DFT results

| Compound | Space group | Theory | ΔE_f [eV/atom] |
|---|---|---|---|
| Co2CrGe | P63/mmc | r²SCAN | 0.10 |
| Li₅In₂VS₈ | P4̄2m, No. 111 | HSE | -1.12 |
| Hf3Ni8Zn5 | Pm-3m | GGA-PBEsol | -0.38 |
| Y2PtO5 | P3m1 | r²SCAN | -2.63 |
| NiSi2S5 | Cmcm | r2SCAN+rVV10 | -0.67 |
| CoAgAs | I4/mmm | r2SCAN+rVV10 | 0.15 |
| SrInRhO₄ | Pnma, No. 62 | r²SCAN | -1.90 |
| MnRh₂O₅H | P6̄m2, No. 187 | r2SCAN+rVV10 | -1.27 |
| AcNiSb | F4̄3m, No. 216 | r²SCAN | -0.77 |
| NiAg₃ | P4/nmm, No. 129 | r²SCAN | 0.07 |
| Sc₂VTe₅ | P3̄m1, No. 164 | r2SCAN+rVV10 | -1.02 |
| Sn2IrO6 | R-3m | r2SCAN+rVV10 | -1.37 |
| CoPdTiO₆ | P312, No. 149 | r2SCAN+U | -1.49 |
| Mg₃NbO₅ | I4mm, No. 107 | r²SCAN | -2.69 |
| NaAuHfO3 | P21/m | r²SCAN | -2.33 |
| Mg2SnPBr3 | P-3m1 | r2SCAN+rVV10 | -1.19 |